Computed values

We ran r²SCAN+rVV10+SOC on aluminum at the gold position (Al_Au) in Au₂Y₇Te₂ (space group Imm2) (sublattice concentration 1/6) (remark: doubtful: it includes the strain energy of another functional's geometry) and found that its substitution energy E_sub is 1.26 eV.
We ran optB88-vdW on scandium at the barium position (Sc_Ba) (site 1 of 3) in hexagonal perovskite Ta₄Ba₅O₁₅ (sublattice concentration 1/5) (remark: doubtful: it includes the strain energy of another functional's geometry) and found that its substitution energy E_sub is 2.19 eV.
We ran rVV10 on Sb substituting for Ge in CaGe2P2 (space group R-3m) (1 in 14) and found that its substitution energy E_sub is 0.87 eV.
When tin at the silicon position (Sn_Si) in RhScLaSi₂ (space group I4̄m2) (sublattice concentration 1/10) is calculated with BLYP (remark: doubtful: it includes the strain energy of another functional's geometry), the substitution energy E_sub is 0.68 eV.
When manganese at the nickel position (Mn_Ni) (next to 5 Co, 2 Fe and 5 Ni) in Ni₄Co₃Fe₂ (space group C2/m) (sublattice concentration 1/16) is calculated with MACE-MPA-0 (machine-learned potential), the substitution energy E_sub is 0.20 eV.
When Sc substituting for Mg (site 1 of 2) in Mg2SiO4 (space group P-3m1) (1 in 8) is calculated with r2SCAN meta-GGA, the substitution energy E_sub is 0.11 eV.
When Cl substituting for S in Cs4SSe (space group R-3m) (1 in 4) is calculated with PET-OMat-S (machine-learned potential), the substitution energy E_sub is -0.63 eV.
We ran AM05 on indium at the cadmium position (In_Cd) (site 1 of 3) in Hg₅Cd₃Se₈ (space group Pm) (sublattice concentration 1/6) (remark: doubtful: it includes the strain energy of another functional's geometry) and found that its substitution energy E_sub is 0.32 eV.
We ran MACE-MPA-0 (machine-learned potential) on Cl substituting for S (4-fold site) in Sc2MnS4 (space group C2/m) (1 in 16) and found that its substitution energy E_sub is -0.53 eV.
When niobium at the tantalum position (Nb_Ta) (site 2 of 2) in Zn₃Ta (space group P6₃/mmc) (sublattice concentration 1/12) is calculated with DFT (PBEsol), the substitution energy E_sub is -0.37 eV.
When mercury at the gallium position (Hg_Ga) (14-fold site) in Ga₄PtIr₃ (space group P4/mmm) (sublattice concentration 1/16) is calculated with r2SCAN meta-GGA, the substitution energy E_sub is 2.39 eV.
When oxygen at the fluorine position (O_F) in TiMnF₆ (space group Fm3̄m) (sublattice concentration 1/24) is calculated with r²SCAN+rVV10, the substitution energy E_sub is 1.94 eV.
When molybdenum at the tantalum position (Mo_Ta) in TaTi₅ (space group P6̄2m) (sublattice concentration 1/6) is calculated with r2SCAN meta-GGA, the substitution energy E_sub is 0.21 eV.
We ran SCAN+rVV10 on Pb substituting for Ge in GeSb4Se4 (space group P-3m1) (1 in 4) and found that its substitution energy E_sub is -0.62 eV.
When erbium at the strontium position (Er_Sr) (8-fold site) in HfSrO₃ (space group Cmcm) (sublattice concentration 1/8) is calculated with MACE-MPA-0+D3(BJ) (machine-learned potential) (remark: doubtful: the cell's symmetry or starting geometry may have kept it from a lower structure), the substitution energy E_sub is 0.18 eV.
We ran SOGGA on ruthenium at the scandium position (Ru_Sc) in wolframite-type NbScO₄ (sublattice concentration 1/4) (remark: doubtful: it includes the strain energy of another functional's geometry) and found that its substitution energy E_sub is 7.87 eV.